Computed values

crystal, space group, theory, result
CsAuH2, I4/mcm, r2SCAN+rVV10, density 6.44 g/cm³; energy above competing phases -46 meV/atom; cohesive energy 2.63 eV/atom
InGe2Cl6F, P-6m2, rev-vdW-DF2, density 3.08 g/cm³; energy above competing phases 128 meV/atom
Hg2Ge2O5, C2/m, HSE06 hybrid DFT, formation energy -1.15 eV/atom
HgGaF4, P21/c, "HSE06, on the structure from r2SCAN, of the electrons alone, at long wavelengths", birefringence in HSE06 0.197; refractive index in HSE06 1.621